a-Al2O3 with F coverage of 7.2 nm⁻², surface O atom (bonded to 2 Al, and to B of the adsorbate; 2.0 Å below the adsorbate-free surface's top heavy atom) beside intact adsorbed BF3, adsorption density 0.90 nm⁻² by PBEsol ΔSCF on r²SCAN+rVV10 geometries (remark: its lab check passed, but had no case like this; one small patch, and a learned potential made the glass; the surface is metastable, as it has a lower form; a bond of the surface opens) -> O 1s XPS binding energy referred to the vacuum level of the surface before adsorption and calibrated to a single measured peak 538.48 eV, binding energy offset of the oxygen 1s photoemission peak from the substrate's own peak 0.74 eV
α-cristobalite SiO2(101) with 4.9 single silanols per nm², O atom (in Cl3H2HfO3Zr; bonded to H and Zr; accepting an H bond from O) of the adsorbed product of the step Zr-O-H* + HfCl4 → Zr-O-HfCl3* + HCl (earlier: ZrCl4 binds at O-H and loses Cl as HCl, then H2O replaces the grafted group's Cl with OH, releasing HCl (three times)), coverage 0.61 per nm² by PBEsol ΔSCF on r²SCAN+rVV10 geometries (remark: its lab check passed, but had no case like this; the product may have lower forms) -> O 1s XPS binding energy referred to the vacuum level of the surface before adsorption and calibrated to a single measured peak 538.10 eV, binding energy offset of the oxygen 1s photoemission peak from the substrate's own peak 0.15 eV
amorphous HfO2 with 6.7 OH groups/nm², O atom (bonded to C) of intact adsorbed CO, adsorption density 0.84 nm⁻² by PBEsol ΔSCF on r²SCAN+rVV10 geometries (remark: its lab check passed, but had no case like this; one small patch, and a learned potential made the glass; less sure, as electrons probably drifted into a level that the hole pulls down) -> O 1s XPS binding energy referred to the vacuum level of the surface before adsorption and calibrated to a single measured peak 539.81 eV, binding energy offset of the oxygen 1s photoemission peak from the substrate's own peak 5.30 eV